1. Ir (iridium), substitutional Au impurity paired with an Ir vacancy (AuIr–VIr), in the lowest form on its migration path: DFT (r2SCAN) (remark: the same calculation in PBEsol missed its lab check) defect relaxation volume -2.4 Å^3
2. zinc-blende GaAs in F-43m, interstitial Ru, in its lowest form at each charge: hybrid DFT (HSE06) relaxation volume in charge state 0 8.7 Å^3, dE_f/dε for biaxial strain in the (001) plane, tension positive, q = 0 -45 meV/%, strain coefficient of the formation energy for uniaxial stress along [110], tension positive, charge state q = 0 -22 meV/%
3. sinoite (disilicon dinitride oxide), antisite O on the N sublattice paired with a vacancy on the N sublattice (ON–VN), in its lowest form at each charge: hybrid DFT (HSE06) (remark: not checked against measurements) defect relaxation volume in charge state -2 at E$_F$ = E$_{VBM}$ 7.0 Å^3, relaxation volume (charge state -2, electron reservoir at the CBM) -11.6 Å^3, formation energy shift per percent of tensile biaxial (001) strain, q = -2, at E$_F$ = E$_V$ -105 meV/%, strain coefficient of the formation energy for uniaxial stress along [100], tension positive, charge state q = -2, E$_F$ = VBM -26 meV/%
4. Si (elemental silicon), substitutional As impurity paired with an O interstitial defect ($\mathrm{As_{Si}}$–$\mathrm{O_{i}}$), in its lowest form at each charge: DFT (r2SCAN) defect relaxation volume in charge state +1 at E$_F$ = E$_{VBM}$ 14.2 Å^3, relaxation volume (charge state +1, electron reservoir at the CBM) 11.4 Å^3, formation energy shift per percent of tensile biaxial (001) strain, q = +1, at E$_F$ = E$_V$ -109 meV/%, strain derivative of the defect formation energy for uniaxial stress along [110] (tensile strain positive), charge state +1, E$_F$ at the VBM, minimum over defect orientations -105 meV/%, formation energy change per unit tensile strain under [110] uniaxial stress, highest value over orientations, q = +1, E$_F$ at the valence band maximum 3 meV/%
5. ferroelectric orthorhombic hafnium dioxide, N incorporated on the O sublattice paired with a vacancy on the O sublattice (NO–VO), in its lowest form at each charge: DFT (r2SCAN) (remark: not checked against measurements) defect relaxation volume in charge state +1 at E$_F$ = E$_{VBM}$ 1.4 Å^3, relaxation volume (charge state +1, electron reservoir at the CBM) 3.2 Å^3, formation energy shift per percent of tensile biaxial (001) strain, q = +1, at E$_F$ = E$_V$ 36 meV/%, strain coefficient of the formation energy for uniaxial stress along [100], tension positive, charge state q = +1, E$_F$ = VBM 8 meV/%
6. wurtzite GaN in P63mc, F on N's site next to a vacancy of N, in the lowest form on its migration path: DFT (r2SCAN) (remark: the pair may not be bound; a rival form or path lies close; not checked against measurements) defect relaxation volume in charge state +3 at E$_F$ = E$_{VBM}$ 7.5 Å^3, relaxation volume (charge state +3, electron reservoir at the CBM) 24.6 Å^3
7. cubic diamond (carbon), substitutional N impurity paired with a H interstitial defect ($\mathrm{N_{C}}$–$\mathrm{H_{i}}$), in its lowest form at each charge: DFT (r2SCAN) relaxation volume in charge state 0 4.7 Å^3, dE_f/dε for biaxial strain in the (001) plane, tension positive, q = 0 -237 meV/%, rate of change of the formation energy with uniaxial-stress tensile strain along [110], q = 0, lowest value over orientations -258 meV/%, highest slope of formation energy vs. tensile strain among defect orientations, uniaxial stress along [110], charge 0 23 meV/%
8. rhombohedral LaAlO3 in R-3c, vacancy of Al, in its lowest form at each charge: DD-r2SCAN (remark: rough, as the host's stress is far from linear; not checked against measurements) defect relaxation volume in charge state -3 at E$_F$ = E$_{VBM}$ 9.3 Å^3, relaxation volume (charge state -3, electron reservoir at the CBM) 13.3 Å^3, formation energy shift per percent of tensile biaxial (001) strain, q = -3, at E$_F$ = E$_V$ -178 meV/%, strain coefficient of the formation energy for uniaxial stress along [100], tension positive, charge state q = -3, E$_F$ = VBM -42 meV/%
9. zinc-blende Si$_{0.5}$Ge$_{0.5}$, H interstitial defect ($\mathrm{H_{i}}$), an ordered alloy, in the lowest form on its migration path: DFT (r2SCAN) (remark: not checked against measurements) defect relaxation volume in charge state -1 at E$_F$ = E$_{VBM}$ 1.6 Å^3, relaxation volume (charge state -1, electron reservoir at the CBM) 4.4 Å^3
10. Hf (hafnium metal) in P6$_3$/mmc, N at a vacancy trap site, N next to 5 Hf: DFT (r2SCAN) (remark: rough, from a coarse k-mesh) defect relaxation volume -3.2 Å^3
11. alpha-aluminium oxide, native O interstitial paired with a native O interstitial ($\mathrm{O_{i}}$–$\mathrm{O_{i}}$), in its lowest form at each charge: DFT (r2SCAN) (remark: not checked against measurements) relaxation volume in charge state 0 25.2 Å^3, dE_f/dε for biaxial strain in the (001) plane, tension positive, q = 0 -321 meV/%, rate of change of the formation energy with uniaxial-stress tensile strain along [100], q = 0, lowest value over orientations -125 meV/%, highest slope of formation energy vs. tensile strain among defect orientations, uniaxial stress along [100], charge 0 -108 meV/%
12. MgO (magnesium monoxide), vacancy on the Mg sublattice paired with a H interstitial defect ($\mathrm{V_{Mg}}$–$\mathrm{H_{i}}$), in its lowest form at each charge: HSEsol (remark: not checked against measurements) relaxation volume in charge state 0 1.6 Å^3